Relaxed structures from a DFT study of one Sr atom on free-standing monolayer GaSe with one Se vacancy in the upper face

They can include metastable forms and reference structures, such as a clean host or a free molecule. Learned potentials proposed many of the starting structures, and made any amorphous part.

A slab (Ga32Se31Sr), relaxed in r2SCAN+rVV10:
64
Lattice="15.0029 0 0 -7.5014 12.9929 0 0 0 19" pbc="T T F"
Se 7.424 12.948 6.439
Se 11.197 0.017 6.603
Se -1.871 3.337 6.571
Se -5.543 9.697 6.555
Se 5.605 9.684 6.591
Se 9.349 3.253 6.708
Se 3.733 6.443 6.742
Se -3.737 6.502 6.693
Se 0.022 6.511 6.704
Se 7.493 6.466 6.703
Se 1.876 9.749 6.673
Se -1.854 9.759 6.704
Se 7.448 0.015 6.751
Se 1.836 3.197 6.789
Se 5.578 3.221 6.759
Se -3.816 12.986 6.787
Ga 7.539 10.788 7.649
Ga 13.125 1.129 7.669
Ga 3.778 10.843 7.744
Ga 9.372 1.075 7.827
Ga 11.268 4.324 7.812
Ga -1.856 7.592 7.848
Ga 5.616 7.574 7.817
Ga 9.379 7.596 7.806
Ga 1.68 0.971 7.861
Ga 5.56 1.067 7.942
Ga -0.035 4.346 7.877
Ga 3.704 4.287 7.941
Ga 7.465 4.309 7.878
Ga 1.884 7.597 7.863
Ga -3.761 10.79 7.871
Ga 0.016 10.826 7.866
Ga 7.909 11.053 10.045
Ga 13.539 1.326 10.071
Ga 1.049 0.6 10.201
Ga 11.248 4.35 10.245
Ga 9.388 7.565 10.24
Ga 3.838 10.881 10.171
Ga 9.363 1.134 10.264
Ga 7.444 4.296 10.31
Ga 0.032 4.377 10.322
Ga 5.663 7.538 10.253
Ga -1.837 7.606 10.28
Ga 1.92 7.629 10.295
Ga -3.709 10.834 10.318
Ga 0.057 10.846 10.298
Ga 5.498 1.052 10.374
Ga 3.659 4.251 10.374
Se 11.486 0.101 11.248
Se 5.827 9.886 11.232
Se 1.769 3.114 11.415
Se -1.898 3.33 11.444
Se 9.379 3.266 11.441
Se -3.737 6.508 11.403
Se 7.516 6.487 11.435
Se -5.58 9.684 11.437
Se 2.003 9.824 11.425
Se -3.95 12.975 11.406
Se 7.522 0.014 11.457
Se 5.585 3.228 11.517
Se 3.775 6.52 11.455
Se 0.043 6.561 11.458
Se -1.811 9.759 11.458
Sr 6.615 12.453 12.561

A slab (Ga32Se31Sr), relaxed in r2SCAN+rVV10:
64
Lattice="15.0029 0 0 -7.5014 12.9929 0 0 0 19" pbc="T T F"
Se -0.077 0.168 6.339
Se -1.927 3.422 6.418
Se 3.613 12.966 6.501
Se 1.901 3.292 6.623
Se 5.601 3.237 6.737
Se 9.321 3.277 6.666
Se 0.017 6.528 6.665
Se 1.879 9.744 6.689
Se 5.631 9.79 6.653
Se -3.772 12.919 6.692
Se -0.086 12.982 6.69
Se 3.8 6.533 6.767
Se 7.509 6.538 6.781
Se 11.205 6.566 6.754
Se -1.899 9.74 6.763
Se 9.332 9.789 6.814
Ga 12.984 1.229 7.531
Ga 1.782 1.076 7.687
Ga -0.04 4.321 7.727
Ga 7.436 11.093 7.714
Ga 9.329 1.079 7.766
Ga 11.254 4.332 7.77
Ga 3.763 10.878 7.802
Ga 5.547 1.053 7.861
Ga 3.728 4.34 7.868
Ga 7.474 4.342 7.878
Ga -1.855 7.563 7.875
Ga 1.876 7.593 7.86
Ga 5.655 7.682 7.898
Ga 0.013 10.821 7.853
Ga 9.358 7.63 7.973
Ga -3.771 10.806 7.96
Ga 13.004 0.915 9.945
Ga 7.135 12.078 9.891
Ga 1.691 0.679 10.113
Ga 9.29 1.083 10.198
Ga -0.002 4.194 10.163
Ga 11.318 4.191 10.198
Ga 5.588 1.051 10.302
Ga 3.722 4.26 10.298
Ga 7.475 4.331 10.307
Ga -1.793 7.479 10.301
Ga 1.917 7.544 10.285
Ga 5.742 7.716 10.338
Ga 0.094 10.787 10.277
Ga 3.822 10.881 10.253
Ga 9.448 7.493 10.405
Ga -3.669 10.668 10.406
Se 11.166 0.056 11.343
Se 1.804 2.98 11.283
Se 13.18 3.007 11.281
Se 5.93 10.092 11.311
Se 9.375 3.226 11.385
Se 0.076 6.344 11.404
Se 11.355 6.309 11.421
Se 3.816 6.507 11.426
Se 1.991 9.723 11.433
Se -0.034 12.963 11.427
Se 5.603 3.206 11.472
Se 7.505 6.486 11.517
Se -1.699 9.654 11.468
Se -3.825 12.896 11.482
Se -5.232 9.445 11.798
Sr -6.642 11.763 12.661

A slab (Ga32Se31Sr), relaxed in r2SCAN+rVV10:
64
Lattice="15.0029 0 0 -7.5014 12.9929 0 0 0 19" pbc="T T F"
Se 5.501 9.635 6.447
Se 7.485 12.922 6.444
Se -5.537 9.631 6.468
Se 3.702 0.005 6.72
Se 11.273 0.005 6.735
Se -1.848 3.233 6.723
Se 9.382 3.209 6.748
Se 1.835 3.255 6.705
Se 7.484 6.429 6.695
Se 11.282 6.439 6.698
Se -0.008 6.519 6.706
Se 3.714 6.454 6.716
Se -1.879 9.763 6.701
Se 1.856 9.764 6.703
Se 7.483 0.023 6.814
Se 5.596 3.206 6.762
Ga 7.475 10.649 7.508
Ga 1.724 1.03 7.789
Ga 13.252 1.014 7.825
Ga 5.605 7.585 7.787
Ga 9.385 7.555 7.766
Ga -3.818 10.795 7.791
Ga 3.795 10.793 7.803
Ga 5.547 1.049 7.924
Ga 9.418 1.058 7.927
Ga 3.706 4.3 7.887
Ga 7.492 4.28 7.887
Ga 11.278 4.287 7.881
Ga -0.009 4.361 7.892
Ga -1.884 7.595 7.852
Ga 1.863 7.598 7.858
Ga -0.01 10.817 7.891
Ga 7.495 11.088 9.873
Ga 1.281 1.185 10.202
Ga 9.354 7.508 10.205
Ga 5.653 7.598 10.231
Ga -3.851 10.841 10.233
Ga 3.852 10.861 10.248
Ga 13.685 1.109 10.255
Ga 3.715 4.347 10.314
Ga 7.494 4.261 10.318
Ga 11.283 4.314 10.309
Ga -0.011 4.454 10.336
Ga -1.899 7.65 10.285
Ga 1.886 7.655 10.29
Ga -0.001 10.857 10.315
Ga 5.515 1.089 10.369
Ga 9.494 1.085 10.364
Se 9.316 9.686 11.333
Se 3.344 0.025 11.366
Se 11.575 0.034 11.374
Se 7.492 6.463 11.404
Se 11.239 6.513 11.416
Se 3.769 6.55 11.419
Se -1.94 9.833 11.434
Se 1.936 9.833 11.436
Se 5.744 9.786 11.352
Se 7.491 0.024 11.474
Se 5.578 3.245 11.507
Se 9.404 3.245 11.503
Se -1.838 3.288 11.462
Se 1.835 3.322 11.469
Se -0.009 6.629 11.472
Sr 7.898 12.058 12.556

A slab (Ga32Se31Sr), relaxed in r2SCAN+rVV10:
64
Lattice="15.0029 0 0 -7.5014 12.9929 0 0 0 19" pbc="T T F"
Sr 5.527 11.99 6.222
Se -3.654 12.973 7.749
Se 1.898 3.36 7.76
Se -7.334 12.976 7.838
Se 7.54 -0.001 7.95
Se 5.657 3.258 7.91
Se -0.02 6.497 7.919
Se 3.753 6.544 7.906
Se 7.508 6.487 7.936
Se -1.892 9.731 7.914
Se 9.367 9.698 7.895
Se 9.404 3.212 7.98
Se 13.17 3.162 8.023
Se 11.249 6.428 7.981
Se 5.583 9.731 8.041
Se 1.864 9.772 7.961
Se 11.29 0.033 8.281
Ga 5.614 1.07 9.05
Ga 2.144 1.244 9.007
Ga 3.752 4.351 9.024
Ga -3.771 10.858 9.026
Ga 0.058 4.329 9.105
Ga 7.521 4.321 9.108
Ga 5.632 7.475 9.143
Ga -1.888 7.573 9.101
Ga 1.843 7.576 9.092
Ga 9.39 7.568 9.118
Ga -0.048 10.825 9.118
Ga 11.291 4.268 9.177
Ga 7.587 10.825 9.216
Ga 9.247 1.142 9.277
Ga 13.386 1.066 9.346
Ga 3.668 10.755 9.312
Ga 1.656 1.273 11.414
Ga 5.503 1.075 11.49
Ga 7.543 4.318 11.54
Ga 3.76 4.373 11.46
Ga -1.938 7.582 11.527
Ga 1.803 7.576 11.528
Ga -3.901 10.9 11.462
Ga 14.261 0.68 11.599
Ga 11.348 4.17 11.61
Ga 0.002 4.3 11.555
Ga 5.61 7.614 11.572
Ga 9.33 7.634 11.553
Ga -0.112 10.825 11.555
Ga 9.368 1.008 11.706
Ga 3.631 10.843 11.748
Ga 7.174 11.176 11.668
Se 3.536 0.077 12.571
Se -1.726 2.993 12.636
Se 5.615 3.259 12.614
Se 3.72 6.517 12.642
Se -2.038 9.772 12.637
Se 9.202 9.883 12.599
Se 9.383 3.234 12.75
Se 1.952 3.353 12.681
Se -0.066 6.49 12.67
Se 7.482 6.495 12.687
Se 11.225 6.453 12.661
Se 1.713 9.692 12.736
Se -0.157 12.983 12.7
Se 5.535 9.71 12.778
Se 3.718 12.969 12.763

A slab (Ga32Se31Sr), relaxed in r2SCAN+rVV10:
64
Lattice="15.0029 0 0 -7.5014 12.9929 0 0 0 19" pbc="T T F"
Sr 7.498 10.791 6.218
Se -3.697 12.948 7.846
Se 3.694 12.948 7.846
Se -0.002 0.129 7.916
Se 1.908 3.283 7.856
Se 5.634 3.259 7.931
Se 9.365 3.26 7.931
Se 13.091 3.283 7.856
Se -0.002 6.477 7.948
Se -1.888 9.713 7.949
Se 1.884 9.713 7.949
Se -0.002 12.963 7.913
Se 3.786 6.524 7.982
Se 7.5 6.536 7.988
Se 11.213 6.524 7.981
Se 5.663 9.803 8.276
Se 9.337 9.803 8.274
Ga 2.033 1.15 9.115
Ga 5.635 1.074 9.06
Ga 9.365 1.074 9.06
Ga 12.967 1.15 9.115
Ga -0.002 4.28 9.061
Ga 3.741 4.326 9.1
Ga 7.5 4.328 9.112
Ga 11.258 4.326 9.1
Ga -1.87 7.554 9.134
Ga 1.867 7.554 9.134
Ga -0.002 10.798 9.097
Ga -3.619 10.911 9.22
Ga 3.615 10.911 9.222
Ga 5.634 7.497 9.271
Ga 9.366 7.497 9.27
Ga 7.5 11.083 9.552
Ga 5.633 1.055 11.497
Ga 9.366 1.055 11.497
Ga -0.002 4.167 11.493
Ga 3.711 4.253 11.538
Ga 11.288 4.254 11.538
Ga 7.5 4.377 11.548
Ga -0.002 10.762 11.534
Ga 1.896 0.754 11.564
Ga 13.104 0.755 11.565
Ga -1.865 7.504 11.565
Ga 1.861 7.504 11.565
Ga 5.629 7.665 11.7
Ga 9.37 7.665 11.699
Ga -3.73 10.786 11.663
Ga 3.727 10.786 11.664
Ga 7.5 12.159 11.737
Se 1.85 3.045 12.62
Se 13.149 3.046 12.621
Se 5.637 3.225 12.649
Se 9.362 3.225 12.649
Se -0.002 12.958 12.629
Se -0.002 6.346 12.662
Se 3.727 6.426 12.715
Se 11.272 6.427 12.714
Se -1.83 9.661 12.722
Se 1.827 9.661 12.722
Se -5.673 9.86 12.685
Se 5.67 9.86 12.686
Se 7.5 6.499 12.782
Se -3.625 12.97 12.762
Se 3.621 12.97 12.762

A slab (Ga32Se31Sr), relaxed in r2SCAN+rVV10:
64
Lattice="15.0029 0 0 -7.5014 12.9929 0 0 0 19" pbc="T T F"
Sr 5.494 11.828 6.166
Se -1.866 3.311 7.918
Se -5.57 9.728 7.925
Se 7.437 12.96 7.927
Se 7.437 0.016 8.046
Se 11.133 0.013 8.022
Se 9.352 3.258 8.007
Se 3.732 6.434 8.046
Se -3.739 6.508 8.002
Se 0.024 6.497 8.014
Se 7.496 6.474 8.009
Se 5.583 9.64 8.037
Se 1.88 9.747 8.009
Se -1.863 9.768 8.016
Se 1.843 3.179 8.145
Se 5.583 3.224 8.057
Se 3.673 0.009 8.151
Ga 11.27 4.335 9.143
Ga 9.386 7.598 9.147
Ga 9.237 1.149 9.23
Ga 13.088 1.192 9.21
Ga -0.03 4.345 9.234
Ga 7.464 4.311 9.191
Ga 5.612 7.424 9.234
Ga -1.851 7.595 9.165
Ga 1.878 7.571 9.198
Ga -3.752 10.797 9.24
Ga -0.006 10.835 9.198
Ga 3.706 10.805 9.224
Ga 7.578 10.752 9.221
Ga 5.571 1.083 9.277
Ga 3.721 4.282 9.274
Ga 1.801 1.044 9.405
Ga 7.458 4.309 11.625
Ga 11.274 4.344 11.575
Ga -1.823 7.609 11.597
Ga 1.929 7.622 11.631
Ga 9.396 7.599 11.58
Ga 0.067 10.851 11.631
Ga 3.885 10.906 11.644
Ga 0.938 0.559 11.66
Ga 5.528 1.046 11.711
Ga 9.458 1.094 11.658
Ga 13.513 1.248 11.663
Ga 3.667 4.257 11.708
Ga 0.026 4.357 11.68
Ga 5.674 7.643 11.662
Ga -3.71 10.84 11.686
Ga 7.841 11.094 11.675
Se 11.465 0.099 12.685
Se 1.79 3.124 12.743
Se 9.388 3.278 12.743
Se -3.726 6.514 12.697
Se 7.532 6.494 12.747
Se 5.816 9.881 12.685
Se -3.885 12.98 12.749
Se 7.548 0.015 12.776
Se 5.608 3.239 12.823
Se -1.904 3.37 12.828
Se 3.783 6.523 12.776
Se 0.048 6.561 12.772
Se -5.533 9.666 12.834
Se -1.791 9.752 12.773
Se 1.99 9.809 12.756

A slab (Ga32Se31Sr), relaxed in r2SCAN+rVV10:
64
Lattice="15.0029 0 0 -7.5014 12.9929 0 0 0 19" pbc="T T F"
Se -1.874 3.484 6.9
Se -5.422 9.629 6.899
Se 1.791 9.698 7.078
Se 7.413 12.944 7.112
Se 5.58 3.223 7.21
Se 9.352 3.241 7.168
Se -3.748 6.499 7.172
Se 0.019 6.517 7.179
Se 3.72 6.452 7.202
Se 7.482 6.481 7.168
Se -1.849 9.752 7.179
Se -0.055 12.99 7.202
Se 1.825 3.202 7.259
Se 5.585 9.724 7.283
Se -3.817 12.974 7.259
Se 3.711 12.97 7.283
Ga 13.09 1.507 8.22
Ga 7.851 10.584 8.221
Ga 7.47 4.314 8.338
Ga 11.258 4.326 8.278
Ga -0.038 4.361 8.342
Ga -1.864 7.587 8.324
Ga 9.375 7.589 8.277
Ga -3.745 10.781 8.341
Ga 1.73 1 8.395
Ga 5.57 1.066 8.395
Ga 9.317 1.088 8.355
Ga 3.707 4.293 8.395
Ga 5.599 7.527 8.355
Ga 1.875 7.578 8.35
Ga 3.517 10.694 8.353
Ga -0.003 10.83 8.35
Sr 5.81 12.017 9.594
Ga 11.254 4.312 10.723
Ga -1.863 7.588 10.748
Ga 9.36 7.593 10.722
Ga 1.228 0.715 10.771
Ga 5.519 1.052 10.825
Ga 9.383 1.09 10.772
Ga 13.696 1.577 10.818
Ga 3.669 4.257 10.825
Ga 7.46 4.308 10.771
Ga 0.007 4.39 10.81
Ga 1.897 7.595 10.794
Ga 5.634 7.583 10.772
Ga -3.698 10.806 10.809
Ga 0.023 10.841 10.793
Ga 8.214 11.077 10.821
Ga 3.579 10.73 10.912
Se 11.399 0.062 11.751
Se 11.238 6.49 11.832
Se 5.751 9.842 11.751
Se 7.49 0.001 11.94
Se 1.771 3.128 11.897
Se 9.375 3.26 11.906
Se 0.016 6.546 11.933
Se 3.745 6.488 11.94
Se 7.51 6.491 11.905
Se -1.827 9.736 11.932
Se -3.91 12.965 11.896
Se 5.591 3.23 11.962
Se -1.912 3.484 12.101
Se -5.441 9.596 12.101
Se 1.806 9.706 12.085

A slab (Ga32Se31Sr), relaxed in r2SCAN+rVV10:
64
Lattice="15.0029 0 0 -7.5014 12.9929 0 0 0 19" pbc="T T F"
Se 7.438 12.988 6.066
Se 1.803 3.322 6.208
Se 13.066 3.342 6.195
Se 3.669 0.016 6.299
Se 7.451 0.033 6.35
Se 5.571 3.237 6.341
Se 9.316 3.233 6.344
Se 11.153 6.529 6.344
Se -0.054 6.568 6.281
Se -1.939 9.769 6.296
Se 1.844 9.775 6.325
Se 9.21 9.753 6.31
Se 3.713 6.524 6.368
Se 7.436 6.486 6.427
Se 5.623 9.752 6.372
Se 3.718 12.962 6.356
Ga 1.702 1.113 7.313
Ga 13.177 1.132 7.286
Ga -3.899 10.799 7.345
Ga 3.664 4.323 7.443
Ga 11.209 4.334 7.442
Ga -0.063 4.386 7.393
Ga -1.945 7.604 7.434
Ga -0.05 10.842 7.444
Ga 5.53 1.068 7.481
Ga 9.371 1.066 7.494
Ga 7.443 4.302 7.525
Ga 1.82 7.615 7.477
Ga 9.299 7.652 7.516
Ga 3.761 10.779 7.515
Ga 5.57 7.634 7.553
Ga 7.427 11 7.759
Ga 1.244 1.174 9.726
Ga 13.484 1.214 9.712
Ga -0.061 4.426 9.842
Ga -3.94 10.802 9.761
Ga 5.512 1.067 9.919
Ga 9.446 1.061 9.93
Ga 3.636 4.265 9.864
Ga 11.223 4.28 9.87
Ga -1.954 7.542 9.866
Ga 1.824 7.614 9.911
Ga -0.004 10.881 9.862
Ga 7.446 4.259 9.954
Ga 5.544 7.539 9.988
Ga 9.329 7.515 9.96
Ga 3.768 10.734 9.957
Se 11.561 0.011 10.938
Se -1.952 9.805 10.923
Se -4.11 12.982 10.91
Se 1.734 3.224 10.993
Se -1.876 3.262 11.007
Se 3.631 6.393 11.048
Sr 7.286 11.494 10.955
Se 7.464 0.013 11.065
Se 5.513 3.206 11.086
Se 9.374 3.205 11.096
Se 7.451 6.429 11.112
Se 11.23 6.425 11.063
Se -0.07 6.555 11.061
Se 1.78 9.792 11.079
Se -5.469 9.609 11.282
Se 5.266 9.476 11.395
Ga -3.582 10.841 12.934

A slab (Ga32Se31Sr), relaxed in r2SCAN+rVV10:
64
Lattice="15.0029 0 0 -7.5014 12.9929 0 0 0 19" pbc="T T F"
Se -0.001 0.051 6.065
Se -1.871 3.385 6.205
Se 1.866 3.382 6.205
Se 5.619 3.258 6.346
Se 9.382 3.258 6.348
Se -0.003 6.628 6.306
Se 5.689 9.802 6.334
Se 9.306 9.806 6.342
Se 3.718 0.018 6.378
Se 11.282 0.017 6.375
Se 7.499 0.058 6.398
Se -3.77 6.572 6.366
Se 3.766 6.569 6.367
Se -1.902 9.825 6.369
Se 1.895 9.825 6.367
Se 7.5 6.522 6.452
Ga 1.756 1.177 7.316
Ga 13.245 1.177 7.311
Ga -0.001 4.44 7.402
Ga 3.726 4.367 7.448
Ga 11.273 4.372 7.449
Ga 5.578 1.098 7.522
Ga 9.423 1.096 7.521
Ga 7.5 4.319 7.502
Ga -1.882 7.658 7.5
Ga 1.878 7.658 7.497
Ga 5.621 7.695 7.514
Ga 9.378 7.697 7.517
Ga -3.845 10.822 7.509
Ga 3.842 10.82 7.504
Ga -0.003 10.874 7.516
Ga 7.492 11.041 7.731
Ga 1.39 1.252 9.734
Ga 13.607 1.254 9.729
Ga 7.5 4.154 9.928
Ga 3.707 4.315 9.872
Ga 11.294 4.32 9.873
Ga 0.001 4.493 9.851
Ga 5.564 7.601 9.947
Ga -1.883 7.663 9.934
Ga 1.882 7.664 9.931
Ga -0.003 10.878 9.935
Ga 5.509 1.07 9.957
Ga 9.49 1.068 9.955
Ga 9.436 7.603 9.95
Ga -3.822 10.829 9.961
Ga 3.824 10.826 9.955
Sr 7.492 11.557 10.886
Se 3.376 0.06 10.958
Se 11.631 0.057 10.956
Se -1.804 3.306 11.008
Se 1.803 3.305 11.011
Se 7.5 6.423 10.992
Se 7.501 0.044 11.09
Se 5.561 3.229 11.111
Se 9.441 3.228 11.109
Se -3.712 6.455 11.068
Se 3.709 6.451 11.062
Se 0 6.606 11.088
Se -1.884 9.837 11.103
Se 1.883 9.839 11.098
Se -5.415 9.543 11.438
Se 5.407 9.535 11.439
Ga 7.503 8.37 12.935

A slab (Ga32Se31Sr), relaxed in r2SCAN+rVV10:
64
Lattice="15.0029 0 0 -7.5014 12.9929 0 0 0 19" pbc="T T F"
Se 7.5 12.974 6.328
Se -1.837 9.69 6.549
Se 1.833 9.69 6.547
Se 1.878 3.223 6.561
Se 5.626 3.18 6.606
Se 9.374 3.18 6.607
Se 13.121 3.223 6.559
Se 3.718 6.406 6.559
Se 7.5 6.411 6.557
Se 11.281 6.406 6.561
Se -0.002 6.472 6.569
Se 5.585 9.657 6.62
Se 9.416 9.657 6.618
Se -3.749 12.937 6.567
Se 3.747 12.937 6.569
Se -0.001 12.942 6.652
Ga 1.77 0.996 7.569
Ga 13.231 0.996 7.569
Ga -0.002 4.308 7.693
Ga 3.739 4.271 7.728
Ga 7.5 4.279 7.749
Ga 11.261 4.271 7.728
Ga -1.884 7.541 7.724
Ga 1.88 7.541 7.724
Ga 5.597 7.513 7.671
Ga 9.401 7.514 7.672
Ga -3.729 10.735 7.678
Ga 3.725 10.733 7.678
Ga 5.591 1.019 7.764
Ga 9.409 1.019 7.764
Ga -0.001 10.749 7.759
Sr 7.502 10.905 8.567
Ga 1.57 0.971 10.041
Ga 13.429 0.971 10.042
Ga -0.002 4.344 10.117
Ga 5.642 7.436 10.103
Ga 9.356 7.439 10.105
Ga -3.699 10.823 10.113
Ga 3.692 10.82 10.111
Ga 5.562 1.034 10.198
Ga 9.438 1.033 10.198
Ga 7.5 4.25 10.187
Ga 3.772 4.274 10.158
Ga 11.229 4.273 10.159
Ga -1.894 7.559 10.165
Ga 1.89 7.559 10.165
Ga -0.002 10.762 10.193
Se 5.718 9.755 10.972
Se 9.279 9.758 10.974
Se 1.827 3.143 11.234
Se 13.173 3.141 11.238
Se 3.744 6.437 11.339
Se 7.499 6.42 11.345
Se 11.254 6.437 11.338
Se -0.002 6.476 11.317
Se -0.002 12.942 11.332
Se -3.955 12.969 11.274
Se 3.953 12.967 11.273
Se 5.609 3.188 11.365
Se 9.391 3.187 11.365
Se -1.894 9.714 11.361
Se 1.889 9.713 11.363
Ga 7.492 11.144 12.301
Ga 0.006 1.036 12.672

A slab (Ga32Se31Sr), relaxed in r2SCAN+rVV10:
64
Lattice="15.0029 0 0 -7.5014 12.9929 0 0 0 19" pbc="T T F"
Se 0.141 0.14 6.534
Se 1.867 3.482 6.811
Se -3.582 12.968 6.822
Se -5.612 9.732 6.986
Se 7.617 0.033 7.138
Se 5.629 3.278 7.068
Se 7.471 6.507 7.127
Se 11.236 6.49 7.124
Se -0.022 6.565 7.066
Se 3.783 6.591 7.123
Se -1.842 9.759 7.071
Se 11.327 0 7.236
Se 9.384 3.233 7.162
Se 1.938 9.809 7.174
Se 5.664 9.82 7.214
Se 13.117 3.19 7.251
Ga 2.019 1.227 7.772
Ga 7.638 11.097 7.998
Ga -3.757 10.872 8.109
Ga 13.387 0.923 8.208
Ga 5.65 1.076 8.163
Ga 0.025 4.388 8.193
Ga 3.705 4.364 8.151
Ga 9.35 7.608 8.238
Ga 7.49 4.329 8.272
Ga 11.224 4.34 8.331
Ga -1.891 7.61 8.253
Ga 1.863 7.622 8.254
Ga 5.649 7.636 8.324
Ga 0.012 10.853 8.269
Ga 9.455 1.095 8.389
Ga 3.798 10.86 8.431
Ga 7.325 12.721 9.845
Ga 1.847 1.051 10.188
Ga -3.875 10.867 10.545
Ga 5.579 1.062 10.595
Ga 3.639 4.257 10.591
Ga -0.082 4.415 10.625
Ga 7.446 4.296 10.702
Ga 11.131 4.407 10.747
Ga -1.944 7.618 10.683
Ga 1.811 7.612 10.676
Ga 9.27 7.598 10.665
Ga -0.074 10.848 10.694
Ga 9.43 1.069 10.83
Ga 5.541 7.482 10.751
Ga 3.681 10.855 10.879
Ga 7.161 10.851 11.292
Se 3.58 0.052 11.624
Se 1.707 3.063 11.661
Se 7.419 0.02 11.84
Se 5.516 3.215 11.778
Se 3.625 6.379 11.814
Se -0.038 6.555 11.831
Se 11.144 6.602 11.848
Se -2.018 9.809 11.785
Se 9.272 9.778 11.803
Se 9.308 3.264 11.928
Se -1.947 3.594 11.919
Se 7.454 6.459 11.873
Se 1.751 9.731 11.891
Se 5.36 9.513 12.141
Se 3.678 12.938 12.097
Sr 13.994 0.971 12.466

A slab (Ga32Se31Sr), relaxed in r2SCAN+rVV10:
64
Lattice="15.0029 0 0 -7.5014 12.9929 0 0 0 19" pbc="T T F"
Se 1.804 3.372 6.507
Se 13.03 3.322 6.635
Se 3.561 12.91 6.559
Se 7.283 12.96 6.55
Se -0.062 6.535 6.716
Se 5.581 3.144 6.834
Se 9.301 3.209 6.784
Se 3.703 6.387 6.786
Se 7.468 6.453 6.752
Se 11.212 6.505 6.756
Se 1.801 9.688 6.768
Se 5.564 9.656 6.771
Se -1.868 9.75 6.805
Se -0.075 12.924 6.823
Se -5.577 9.74 6.923
Se 3.584 0.042 7.577
Ga 12.921 1.068 7.638
Ga 1.151 1.446 7.783
Ga -0.068 4.359 7.811
Ga 3.717 10.778 7.813
Ga 9.359 1.016 7.899
Ga 3.643 4.217 7.908
Ga 7.446 4.319 7.945
Ga 11.192 4.339 7.874
Ga 1.842 7.526 7.909
Ga 5.564 7.535 7.883
Ga -1.911 7.561 7.932
Ga 9.338 7.555 7.921
Ga -0.004 10.77 8.006
Ga 5.754 1.092 8.14
Ga -3.708 10.567 8.137
Sr 7.42 10.864 8.826
Ga 2.604 0.022 9.86
Ga 13.083 1.189 10.069
Ga 0.537 1.153 10.164
Ga 9.51 1.025 10.343
Ga 3.627 4.097 10.348
Ga -0.026 4.284 10.266
Ga 11.173 4.365 10.298
Ga 5.613 7.437 10.317
Ga 1.887 7.495 10.337
Ga 3.76 10.827 10.258
Ga 7.448 4.291 10.384
Ga -1.844 7.485 10.377
Ga 9.318 7.529 10.36
Ga 0.086 10.743 10.449
Ga 5.909 1.024 10.553
Ga -3.519 10.541 10.582
Se 5.705 9.744 11.246
Se 13.042 3.262 11.389
Se 9.32 9.785 11.388
Se 1.691 2.98 11.473
Se 9.361 3.204 11.482
Se 3.712 6.323 11.469
Se 0.026 6.388 11.5
Se 11.219 6.492 11.525
Se 1.991 9.661 11.511
Se 3.948 12.972 11.457
Se 5.583 3.209 11.594
Se 7.475 6.445 11.569
Se -1.669 9.539 11.718
Se -3.384 12.783 11.683
Se 0.26 12.898 11.653
Ga 7.451 11.462 12.493

A slab (Ga32Se31Sr), relaxed in r2SCAN+rVV10:
64
Lattice="15.0029 0 0 -7.5014 12.9929 0 0 0 19" pbc="T T F"
Se 7.277 12.706 6.488
Se -3.476 12.838 6.661
Se 5.458 9.504 6.796
Se 9.427 9.64 6.797
Se -1.762 9.609 6.905
Se 1.843 3.1 7.044
Se 9.426 3.2 7.029
Se 7.514 6.406 6.955
Se 11.285 6.413 6.991
Se 1.874 9.693 6.954
Se 0.126 12.98 6.996
Se 5.607 3.226 7.123
Se 3.694 6.39 7.084
Se 0.018 6.453 7.093
Se 3.811 12.962 7.075
Se -1.824 3.203 7.213
Ga 7.355 10.638 7.8
Ga -3.637 10.749 7.883
Ga 5.643 0.939 8.059
Ga 13.371 0.882 8.104
Ga 5.639 7.478 8.113
Ga 9.392 7.551 8.071
Ga 3.766 10.741 8.112
Ga 0.032 10.799 8.116
Ga 9.462 1.045 8.213
Ga 0.022 4.346 8.241
Ga 3.691 4.254 8.194
Ga 7.565 4.288 8.187
Ga -1.901 7.538 8.176
Ga 1.874 7.599 8.209
Ga 11.238 4.308 8.265
Sr 1.806 0.134 8.553
Ga 1.759 2.951 9.588
Ga 7.261 10.907 10.283
Ga -3.829 10.855 10.361
Ga 13.818 0.271 10.48
Ga 5.585 1.052 10.495
Ga 5.659 7.528 10.527
Ga 9.34 7.626 10.506
Ga -0.014 10.868 10.548
Ga 9.528 1.087 10.629
Ga 7.573 4.306 10.612
Ga -1.958 7.67 10.593
Ga 1.866 7.672 10.629
Ga 3.767 10.791 10.553
Ga 11.3 4.351 10.69
Ga 3.63 4.309 10.891
Ga -0.007 4.468 10.98
Se 3.496 0.086 11.436
Ga 1.132 1.354 11.511
Se 9.226 9.9 11.475
Se 4.039 12.963 11.627
Se 7.518 0.025 11.7
Se -1.847 3.223 11.74
Se 5.627 3.201 11.702
Se 7.521 6.488 11.724
Se 5.646 9.67 11.65
Se -1.986 9.88 11.652
Se 9.418 3.227 11.83
Se -3.808 6.595 11.761
Se 3.756 6.563 11.753
Se -0.05 6.726 11.821
Se 1.861 9.826 11.762
Se 1.822 3.621 12.512
